H<sub>3</sub>PO<sub>4</sub>-assisted hydrolysis of the Si–N bond in the silicon nitride cluster model Si(NH<sub>2</sub>)(OH)<sub>2</sub>-NHSiH<sub>3</sub> in aqueous solution, 3 added explicit waters, c(etchant) = 1 mol/L, along the associative path by ωB97M-V/SMD//B3LYP-D4 (remark: this method missed its lab check; another of the molecules may react from a side branch more easily; ωB97M-V's Si-N barriers are far below those from measured etch rates) -> continuum solvation part of the Gibbs energy barrier at 25 °C -43.4 kJ/mol, zero-point part of the Gibbs energy barrier at 25 °C 2.2 kJ/mol, thermal enthalpy part of the Gibbs energy barrier at 25 °C -2.7 kJ/mol, entropic (-TΔS) part of the Gibbs energy barrier at 25 °C 6.6 kJ/mol